Computed values

fergusonite LuNbO4 [C2/c, No. 15]
functional: HSE
calculated Eg: 5.3 eV

LaAu4 [I4/mmm, No. 139]
functional: PET-OMAD-S (machine-learned potential)
stiffness matrix element C44: 3.63 GPa
Poisson's ratio (Voigt–Reuss–Hill average): 0.453
polycrystalline longitudinal sound velocity: 2.870 km s⁻¹
polycrystalline shear wave velocity: 0.838 km s⁻¹
elastic Debye temperature θD: 102.9 K